Computed values

crystal  system  theory  remark  isotropic ⁹¹Zr hyperfine coupling a [MHz]
m-zirconia  yttrium-niobium pair (Y(Zr)–Nb(Zr)), charge +1, spin 1/2, about C1 symmetry, nucleus: Zr with 7 O at 2.03 to 2.34 Å, 2.17 Å from the atom with the most spin  HSE06  the isotropic part is numerically unsure by about 3 MHz; the isotropic part lacks core polarization  10.7